DFT results

the reaction Mo(cyclo[CCHCHCHCH])* → Mo* + cyclo[CCHCHCHCH]* on Si-terminated Mo5Si3(110) by harmonic transition-state theory on r²SCAN+rVV10//rev-vdW-DF2 (remark: the same calculation in rev-vdW-DF2 missed its lab check on barriers; a much lower path may exist; DFT didn't follow the whole path) -> log10 of the forward rate constant in s⁻¹ (200 °C) -18.1, log10 of the forward rate constant in s⁻¹ (300 °C) -12.7, log10 of the forward rate constant in s⁻¹ (400 °C) -8.9, log10 of the backward rate constant in s⁻¹ (300 °C, per site at unit coverages) 1.8
ruthenium aluminide (Pm-3m), defect formed when N substituted on the Al site rearranges by PBEsol + defect scattering theory (remark: not checked against measurements; a host atom left its site as it relaxed) -> residual resistivity in the dilute limit 15.6 μΩ cm per at.%